Computed values

HSE06 run on Na6Ga5As5O3 (R3m) finished: calculated band gap = 1.31 eV
PBE run on Na4FeBi4As (I4/mmm) finished: formation energy from the elements = -0.27 eV/atom
r2SCAN run on uranium oxide (UO3) (#221) finished: theoretical density = 6.69 g cm⁻³, cohesion energy = 6.72 eV/atom; vs experiment: density 6.67 g/cm³ (δ, X-ray)
r²SCAN0 run on Rb2NaBF6 (Fm-3m) finished: volume per atom = 12.7 Å3/atom